Computed values

Compound & Case & Theory & Remark & Result \\
\hline
gaseous Zn(OAc)2 & name: bis(acetato)zinc & ωB97M-V//ωB97X-D3(BJ) & - & Zn 4s share of the extra electron's orbital in the relaxed anion 60 %; O 2p share of the extra electron's orbital in the relaxed anion 16 %; share of the extra electron's orbital in the relaxed anion that lies outside the free atoms' occupied shells 20 %; root-mean-square radius of the extra electron's orbital in the relaxed anion 2.0 Å \\
dissociation of adsorbed C2H5 into adsorbed CH3CH and adsorbed H on the Ru/Si-terminated (110) surface of CsCl-type RuSi & - & r2SCAN+rVV10//rev-vdW-DF2 & the same calculation in rev-vdW-DF2 missed its lab check & activation barrier from the adsorbed reactant 0.62 eV \\
amorphous InGaZnO4 (cooled at 270 K/ps) & Zn atom (bonded to 4 O at 1.93 to 2.12 Å), defect-free, quenched sample 6 & HSE06 on r2SCAN geometries & such values missed their lab check; a learned potential made the glass & quadrupole coupling C_Q of ⁶⁷Zn 25.4 MHz \\
perovskite phase of AgTaO3 & stress-free R-3c reference state, axes a_pc ≤ b_pc ≤ c_pc, monodomain at 0 K, fixed-strain boundary conditions & DFT (LDA) & the same calculation in r2SCAN+rVV10 missed its lab check; the soft mode is very sensitive to the pseudopotentials & permittivity between fields of ±1 MV/cm (along c) 154; polarization induced by 1 MV/cm (along c) 13.57 μC/cm²; energy density stored at 1 MV/cm (along c) 5.69 J/cm³ \\
the aqueous cleavage of the Ge-Ge bond of Ge(GeH3)(OH)2-GeH3 (a cluster model of germanium) by F⁻ & 3 further explicit waters, etchant at 1 mol/L, direct path with no adduct & PBE0-D3(BJ)/SMD//B3LYP-D4 & this method missed its lab check; ωB97M-V's barriers for Ge and SiGe are far above those from measured etch rates & Gibbs energy barrier at 25 °C (largest rise from the reactants or any minimum reached first) 114.9 kJ/mol; log10 of the Eyring rate per bond in s⁻¹ (25 °C, 1 mol/L of etchant) -7.3 \\
wet-etch step in which aqueous HF2⁻ and NH4⁺ together break the Si-O bond of the SiO2 model Si(OH)F2-OSi(OH)3 & 3 further explicit waters, etchant at 1 mol/L, its parts already together, a second alternative to the lowest path found, associative path & LC-ωPBE-D3(BJ)/SMD//B3LYP-D4 & this method missed its lab check & Gibbs energy barrier at 25 °C (largest rise from the reactants or any minimum reached first) 41.4 kJ/mol \\
SiH4(ads) on Ir(111) with an initial acetylacetonate coverage of 1.9 per nm² & 1.61 nm² cell, acac: acetylacetonate & rev-vdW-DF2 & an adsorbed state may be short-lived; it may split as it lands & net Bader charge on the adsorbate 0.00 e; work function change on adsorption 0.08 eV; highest harmonic wavenumber of the adsorbate 2197 cm-1 \\
added Nb atom in a-Ta4N5 & optimized from starting points in the largest free-volume pockets, avg. over sites & DFT-r2SCAN & this method missed its lab check; a learned potential made the glass; single hops understate the barrier to diffusion & barrier of the easiest single hop 1.99 eV; solution energy at the easiest hop's saddle (against bulk Nb) 1.69 eV \\